Simulation summary

crystal; system; method; remark; log10 of the net rate per site in s⁻¹ at 250 °C, ignoring competing reactions; log10 of the net rate per site in s⁻¹ at 400 °C, ignoring competing reactions; log10 of the net rate per site in s⁻¹ at 550 °C, ignoring competing reactions
amorphous SiO2 with 4.1 OH per 100 Å² of surface; "reaction O-H* + MoCl5 → O-MoCl4* + HCl at a full inhibitor layer of methanesulfonic acid (bound by MeSO3H + OH* → CH3SO3* + H2O; 3.4 per nm²), less one molecule per cell,, 1.45 nm² supercell, gas pressure 10 Pa"; transition-state theory on rev-vdW-DF2//r2SCAN+rVV10; "not checked against measurements; an unconfirmed saddle; one patch of a glass that a learned potential made; the separated products may be too high; the slab has a lower form; with estimated vibrations"; -10.4; -8.4; -7.0